According to r2SCAN+D3(BJ)-ATM, a (001)-oriented surface of vanadium(IV) oxide(B) (space group C2/m) (18.5 Å film) has a density of states within about 0.2 eV of the Fermi level of 0.325 states/eV per atom, a spin polarisation near the Fermi level of 100 % and a largest spin moment on one atom of 1.014 μB. At the optB88-vdW level, a (111)-oriented surface of gamma′-trinickel aluminide (space group Pm$\bar{3}$m) (8.1 Å film) shows a density of states within about 0.2 eV of the Fermi level of 1.014 states/eV per atom, a spin polarisation near the Fermi level of -35.60 % and a largest spin moment on one atom of 0.246 μB. At the GGA-PBE level, CuPt-ordered InGaSb2 (space group R3m) (remark: doubtful) shows a density of states within about 0.2 eV of the Fermi level of 0.017 states/eV per atom. At the revPBE level, a (100)-oriented surface of SrAgCoAs$_{2}$ (strontium silver cobalt arsenide) (space group P4/nmm) (8.7 Å film) shows a density of states within about 0.2 eV of the Fermi level of 0.685 states/eV per atom. At the r²SCAN level, a (001)-oriented surface of Ta$_{3}$Ge$_{5}$Si (space group C2) (6.7 Å film) shows a density of states within about 0.2 eV of the Fermi level of 0.621 states/eV per atom. According to GGA-PBEsol, elemental bismuth-I (remark: doubtful) has a density of states within about 0.2 eV of the Fermi level of 0.074 states/eV per atom. According to GGA-PBE, CoNiSi$_{4}$ (cobalt nickel silicide) (space group R$\bar{3}$m) has a density of states within about 0.2 eV of the Fermi level of 0.177 states/eV per atom. At the GGA-PBEsol level, a (11$\bar{2}$0)-oriented surface of Co-Ni compound CoNi (space group P$\bar{6}$m2) (6.1 Å film) shows a density of states within about 0.2 eV of the Fermi level of 1.382 states/eV per atom, a spin polarisation near the Fermi level of -77.82 % and a largest spin moment on one atom of 1.964 μB.